First-principles data

a-Ge–Sb–Te–S (23 at.% Ge, 20 at.% Sb, 19 at.% Te and 38 at.% S) | r²SCAN+rVV10 (remark: a learned potential made the glass; this method failed its lab check; its conductivities tend to be low) | Allen-Feldman thermal conductivity (600 K) 0.167 W/(m K)
amorphous bismuth niobium aluminum oxide (Nb/(Bi+Nb+Al) = 0.25, Al/(Bi+Nb+Al) = 0.12) | r²SCAN+rVV10 (remark: a learned potential made the glass; this method failed its lab check; its conductivities tend to be low) | Allen-Feldman thermal conductivity (100 K) 0.285 W/(m K) | Allen-Feldman thermal conductivity (150 K) 0.382 W/(m K) | Allen-Feldman thermal conductivity (200 K) 0.454 W/(m K) | Allen-Feldman thermal conductivity (250 K) 0.505 W/(m K) | Allen-Feldman thermal conductivity (400 K) 0.587 W/(m K) | Allen-Feldman thermal conductivity (500 K) 0.613 W/(m K)
a-Si–C–O (87 at.% Si, 6 at.% C and 7 at.% O, density 2.470 g/cm³) | r²SCAN+rVV10 (remark: a learned potential made the glass; this method failed its lab check; its conductivities tend to be low) | Allen-Feldman thermal conductivity (100 K) 0.428 W/(m K) | Allen-Feldman thermal conductivity (150 K) 0.570 W/(m K) | Allen-Feldman thermal conductivity (200 K) 0.653 W/(m K) | Allen-Feldman thermal conductivity (250 K) 0.702 W/(m K) | Allen-Feldman thermal conductivity (400 K) 0.768 W/(m K) | Allen-Feldman thermal conductivity (500 K) 0.786 W/(m K)
an amorphous solid of 80.0% TeO2, 15.0% Li2O, 5.0% Nb2O5 by moles | r²SCAN+rVV10 (remark: a learned potential made the glass; this method failed its lab check; its conductivities tend to be low) | Allen-Feldman thermal conductivity (100 K) 0.304 W/(m K) | Allen-Feldman thermal conductivity (150 K) 0.398 W/(m K) | Allen-Feldman thermal conductivity (200 K) 0.465 W/(m K) | Allen-Feldman thermal conductivity (250 K) 0.513 W/(m K) | Allen-Feldman thermal conductivity (400 K) 0.592 W/(m K) | Allen-Feldman thermal conductivity (500 K) 0.616 W/(m K)